Formula & Symmetry & Method & Width of hyperbolic range [eV] & Mean interband ε2 from 800 to 2500 nm \\
\hline
trigonal YPt$_2$CuSi$_2$ & P$\bar{3}$m1 & DFT (r2SCAN) & 0.12 & 18 \\
tetragonal ScZn$_2$Ge & P4/mmm & DFT (r2SCAN) & 0.00 & 22 \\